DFT results

MgZrCoIn [P4222, #93] was studied in DFT-PBEsol, where its DOS within ~0.4 eV of EF equals 0.587 states/eV per atom, its highest Γ-point phonon frequency of the simulation cell equals 321.9 cm^-1 and its ΔE relative to the F-43m configuration equals 150.7 meV atom⁻¹.
Within DFT-r2SCAN, FrKNaSb [P-3m1, #164] is found to have an incompressibility of 11 GPa.
SrAu3Al2 [P6/mmm] was studied in DFT-r2SCAN (remark: doubtful), where its DOS within ~0.2 eV of EF equals 0.346 states/eV per atom.
MgBi4O8 [P-1] was studied in HSE06+BSE, where its median photon energy hν for optical transitions equals 5.178 eV.